DFT results

LC-ωPBE predicts that a Ge DB (Ge_2Si back-bonded) near SiO2/relaxed Si0.25Ge0.75(001) (0.5 Å into the Si0.25Ge0.75 from interface 2, total charge 0, reaction: Ge• + NH3 → Ge-NH2 + H) (remark: one path at one site in one model; the bonds that change differ from those named; the released atom ends up bonded, not free; an end point may not be fully relaxed; the reactants have a lower arrangement; not checked against measurements) has a forward barrier of 0.81 eV and a reaction energy (final less initial state) of 0.07 eV.

r²SCAN predicts that a normal Si-Si bond near the SiO2/Si0.5Ge0.5(001) interface (relaxed Si0.5Ge0.5) (0.7 Å into the Si0.5Ge0.5 from interface 2, total charge 0, reaction: Si-Si + H2 → Si-H + H-Si) (remark: one path at one site in one model; not checked against measurements) has a forward barrier of 1.99 eV, a reverse barrier of 1.09 eV and a reaction energy (final less initial state) of 0.90 eV.

r²SCAN gives near-interfacial V_O in an amorphous La2O3/SiO2 bilayer, both layers amorphous (5.9 Å into the amorphous SiO2 from interface 1, total charge 0, reaction: Si-Si + HF → Si-F + H-Si) (remark: one path at one site in one model; an end point may not be fully relaxed; not checked against measurements) a forward barrier of 0.95 eV, a reverse barrier of 2.80 eV and a reaction energy (final less initial state) of -1.85 eV.

RPBE gives a C dangling-bond center (C occupying an outermost-layer Si site, three back bonds to C) near the interface in model 4 of SiO2 on the (0001) and (000-1) faces of 4H-SiC (0.9 Å into the 4H-SiC from interface 1, the Si face, (0001), of 4H-SiC against SiO2, total charge 0, reaction: C-Cl + H2O → C-OH + HCl) (remark: one path at one site in one model; an end point may not be fully relaxed; the path dips below its start; not checked against measurements) a forward barrier of 2.30 eV and a reaction energy (final less initial state) of 0.14 eV.

HSE06 gives an O3≡Si• dangling bond near the SiO2/Si0.75Ge0.25(110) interface, with the Si0.75Ge0.25 pseudomorphically strained to Si (4.3 Å into the amorphous SiO2 from interface 2, total charge 0, reaction: Si-H + HCl → Si-Cl + H2) (remark: one path at one site in one model; an end point may not be fully relaxed; the reactants have a lower arrangement; not checked against measurements) a forward barrier of 1.01 eV and a reaction energy (final less initial state) of -1.53 eV.

HISS predicts that oxygen vacancy near the HfSiO4/Si(001) interface (7.1 Å into the amorphous HfSiO4 from interface 1, the upper (001) face of Si against HfSiO4, total charge +1, reaction: H in the O vacancy → the vacancy + H on a nearby anion) (remark: one path at one site in one model; not checked against measurements) has a forward barrier of 2.96 eV.

r²SCAN gives an N DB with three Ga back bonds near the SiO2/Al0.25Ga0.75N interfaces on the polar faces (0.9 Å into the Al0.25Ga0.75N from interface 2, the N face, (000-1), of Al0.25Ga0.75N against SiO2, total charge 0, reaction: N-H + H′2 → N-H′ + HH′) (remark: one path at one site in one model; not checked against measurements) a forward barrier of 2.49 eV, a reverse barrier of 2.49 eV and a reaction energy (final less initial state) of 0.00 eV.

HSE06 gives an N dangling bond (backed by two Al and one Ga) near the interface of Si3N4 on the polar faces of Al0.25Ga0.75N (0.8 Å into the Al0.25Ga0.75N from interface 2, the N face, (000-1), of Al0.25Ga0.75N against Si3N4, total charge 0, reaction: N-H → bare N + H on a nearby anion) (remark: one path at one site in one model; not checked against measurements) a forward barrier of 0.88 eV, a reverse barrier of 0.81 eV and a reaction energy (final less initial state) of 0.07 eV.